Simulation summary

r²SCAN+rVV10 on rev-vdW-DF2 geometries run on bare (111)-oriented nickel surface, ordered monolayer of the thiol C18H38S (R-SH → RS* + ½ H2, R = octadecyl), 1-molecule cell, 3.85 molecules/nm² (remark: not checked against measurements) finished: energy of reaction per attached molecule starting from the unfunctionalised substrate and the gas (negative if downhill) = -3.22 eV, surface work function prior to functionalisation = 5.00 eV
BEEF-vdW on rev-vdW-DF2 geometries run on bare monoclinic ZrO2(-111), ordered monolayer of the thiol C11H24OS (R-SH → RS* + H*, R = 11-hydroxyundecyl, H* on a surface anion), 4.51 molecules per nm², 2 per cell (remark: not checked against measurements; protons moved, so the layer isn't quite the equation's product) finished: energy of reaction per attached molecule starting from the unfunctionalised substrate and the gas (negative if downhill) = -1.32 eV
BEEF-vdW on rev-vdW-DF2 geometries run on pristine (10-10) surface of wurtzite ZnO, ordered monolayer of the carboxylic acid C7HF5O2 (R-COOH → RCOO* + H*, R = pentafluorophenyl, H* on a surface anion), 1-molecule cell, 2.98 molecules/nm² (remark: not checked against measurements) finished: energy of reaction per attached molecule starting from the unfunctionalised substrate and the gas (negative if downhill) = -2.60 eV
optB88-vdW on rev-vdW-DF2 geometries run on bare tetragonal SrTiO3(001), TiO2-ended, ordered monolayer of the phosphonic acid C8H19O3P (R-PO(OH)2 → RPO3H* + H*, R = octyl, H* on a surface anion), 3.3 molecules per nm², 1 per cell (remark: not checked against measurements) finished: energy of reaction per attached molecule starting from the unfunctionalised substrate and the gas (negative if downhill) = -4.11 eV
r²SCAN+rVV10 on rev-vdW-DF2 geometries run on unmodified NiAl (110) surface, ordered monolayer of the thiol C18H38S (R-SH → RS* + ½ H2, R = octadecyl), 1-molecule cell, 4.33 molecules/nm² (remark: not checked against measurements) finished: energy of reaction per attached molecule starting from the unfunctionalised substrate and the gas (negative if downhill) = -2.69 eV, surface work function prior to functionalisation = 4.90 eV